r²SCAN+rVV10 predicts that BaPtTe [P-6m2] has an Im ε_inter at ħω = 3 eV of 11 and an Im ε_inter at ħω = 5 eV of 5.1. r²SCAN gives AlZn4Cu3La2 [P-4m2, no. 115] an Im ε_inter at ħω = 3 eV of 7.4 and an Im ε_inter at ħω = 5 eV of 7.0. r²SCAN gives GaAuLa [C2/m, no. 12] an Im ε_inter at ħω = 3 eV of 7.6 and an Im ε_inter at ħω = 5 eV of 8.0. r²SCAN gives Hf2Cu2Ga3 [C2/m] an Im ε_inter at ħω = 0.5 eV of 37, an Im ε_inter at ħω = 0.75 eV of 34, an Im ε_inter at ħω = 1 eV of 29, an Im ε_inter at ħω = 1.25 eV of 25, an Im ε_inter at ħω = 1.5 eV of 26 and an Im ε_inter at ħω = 2 eV of 20. r²SCAN gives ScMgRuPt [F-43m] an Im ε_inter at ħω = 0.5 eV of 47, an Im ε_inter at ħω = 0.75 eV of 13, an Im ε_inter at ħω = 1 eV of 13, an Im ε_inter at ħω = 1.25 eV of 23, an Im ε_inter at ħω = 1.5 eV of 23 and an Im ε_inter at ħω = 2 eV of 12. r²SCAN predicts that RhY4Se2S [P2/m, no. 10] has an Im ε_inter at ħω = 0.5 eV of 45, an Im ε_inter at ħω = 0.75 eV of 24, an Im ε_inter at ħω = 1 eV of 11, an Im ε_inter at ħω = 1.25 eV of 6.0, an Im ε_inter at ħω = 1.5 eV of 4.0 and an Im ε_inter at ħω = 2 eV of 4.4. r²SCAN gives Al5Pd2La [Immm, no. 71] an Im ε_inter at ħω = 0.5 eV of 38, an Im ε_inter at ħω = 0.75 eV of 36, an Im ε_inter at ħω = 1 eV of 24, an Im ε_inter at ħω = 1.25 eV of 20, an Im ε_inter at ħω = 1.5 eV of 19 and an Im ε_inter at ħω = 2 eV of 25. r²SCAN gives MoTa4 [I4/m, no. 87] an Im ε_inter at ħω = 0.5 eV of 93, an Im ε_inter at ħω = 0.75 eV of 47, an Im ε_inter at ħω = 1 eV of 38, an Im ε_inter at ħω = 1.25 eV of 24, an Im ε_inter at ħω = 1.5 eV of 17 and an Im ε_inter at ħω = 2 eV of 17. r²SCAN predicts that cubic Laves phase Pt2La has an Im ε_inter at ħω = 0.5 eV of 75, an Im ε_inter at ħω = 0.75 eV of 55, an Im ε_inter at ħω = 1 eV of 50, an Im ε_inter at ħω = 1.25 eV of 29, an Im ε_inter at ħω = 1.5 eV of 28 and an Im ε_inter at ħω = 2 eV of 23. r²SCAN predicts that Pd2NiAl [Fm-3m] has an Im ε_inter at ħω = 0.5 eV of 100, an Im ε_inter at ħω = 0.75 eV of 47, an Im ε_inter at ħω = 1 eV of 28, an Im ε_inter at ħω = 1.25 eV of 20, an Im ε_inter at ħω = 1.5 eV of 14 and an Im ε_inter at ħω = 2 eV of 14. r²SCAN predicts that In2IrY [Cmcm, no. 63] has an Im ε_inter at ħω = 3 eV of 16 and an Im ε_inter at ħω = 5 eV of 8.1. r²SCAN+rVV10 gives SnBa5Cl5 [C2/m, no. 12] an Im ε_inter at ħω = 3 eV of 2.5 and an Im ε_inter at ħω = 5 eV of 1.6. r²SCAN predicts that MgHfCoNi [F-43m] has an Im ε_inter at ħω = 0.5 eV of 41, an Im ε_inter at ħω = 0.75 eV of 25, an Im ε_inter at ħω = 1 eV of 23, an Im ε_inter at ħω = 1.25 eV of 22, an Im ε_inter at ħω = 1.5 eV of 21 and an Im ε_inter at ħω = 2 eV of 19. r²SCAN predicts that ScMnNiP2 [I-4m2] has an Im ε_inter at ħω = 0.5 eV of 47, an Im ε_inter at ħω = 0.75 eV of 37, an Im ε_inter at ħω = 1 eV of 28, an Im ε_inter at ħω = 1.25 eV of 36, an Im ε_inter at ħω = 1.5 eV of 36 and an Im ε_inter at ħω = 2 eV of 20. r²SCAN gives FeSi3 [P21/m, no. 11] an Im ε_inter at ħω = 0.5 eV of 8.8, an Im ε_inter at ħω = 0.75 eV of 11, an Im ε_inter at ħω = 1 eV of 15, an Im ε_inter at ħω = 1.25 eV of 17, an Im ε_inter at ħω = 1.5 eV of 19 and an Im ε_inter at ħω = 2 eV of 20. r²SCAN gives Sc5SbAs4 [I4/m, no. 87] an Im ε_inter at ħω = 0.5 eV of 3.9, an Im ε_inter at ħω = 0.75 eV of 1.4, an Im ε_inter at ħω = 1 eV of 9.2, an Im ε_inter at ħω = 1.25 eV of 15, an Im ε_inter at ħω = 1.5 eV of 16 and an Im ε_inter at ħω = 2 eV of 15. r²SCAN predicts that Bi2SnPd8 [Immm, no. 71] has an Im ε_inter at ħω = 3 eV of 9.9 and an Im ε_inter at ħω = 5 eV of 7.2. r²SCAN gives Ni2La3Ge3 [Cmcm, no. 63] an Im ε_inter at ħω = 0.5 eV of 38, an Im ε_inter at ħω = 0.75 eV of 39, an Im ε_inter at ħω = 1 eV of 25, an Im ε_inter at ħω = 1.25 eV of 21, an Im ε_inter at ħω = 1.5 eV of 19 and an Im ε_inter at ħω = 2 eV of 15. r²SCAN gives CsKBiO3 [C2/c] an Im ε_inter at ħω = 0.5 eV of 0.60, an Im ε_inter at ħω = 0.75 eV of 0.71, an Im ε_inter at ħω = 1 eV of 1.2, an Im ε_inter at ħω = 1.25 eV of 0.31, an Im ε_inter at ħω = 1.5 eV of 0.05 and an Im ε_inter at ħω = 2 eV of 0.00. r²SCAN gives SnTi2Hf [P4/mmm, no. 123] an Im ε_inter at ħω = 3 eV of 15 and an Im ε_inter at ħω = 5 eV of 10. r²SCAN predicts that Sn3PtCa4 [Pmm2, no. 25] has an Im ε_inter at ħω = 0.5 eV of 16, an Im ε_inter at ħω = 0.75 eV of 21, an Im ε_inter at ħω = 1 eV of 14, an Im ε_inter at ħω = 1.25 eV of 12, an Im ε_inter at ħω = 1.5 eV of 11 and an Im ε_inter at ħω = 2 eV of 15. r²SCAN gives Au9Zr [C2/m, no. 12] an Im ε_inter at ħω = 3 eV of 13 and an Im ε_inter at ħω = 5 eV of 7.0. r²SCAN predicts that Cu2Ga3Al [P-4m2] has an Im ε_inter at ħω = 0.5 eV of 81, an Im ε_inter at ħω = 0.75 eV of 34, an Im ε_inter at ħω = 1 eV of 16, an Im ε_inter at ħω = 1.25 eV of 12, an Im ε_inter at ħω = 1.5 eV of 9.9 and an Im ε_inter at ħω = 2 eV of 14. r²SCAN gives Pd5LaCa4 [P4/mmm, no. 123] an Im ε_inter at ħω = 3 eV of 6.3 and an Im ε_inter at ħω = 5 eV of 4.8.